Simulation summary

At the PBEsol level, a (001) slab of InGaS3 (C2/m, #12) (7.0 Å thick film) (remark: doubtful: a label or description may not fit the structure that was computed) shows a CBM depth below vacuum of 4.36 eV. According to HSE06@PBE, a 2D form of Si2Ge2H (H → Br in the outermost H layer) has a CBM depth below vacuum of 4.62 eV.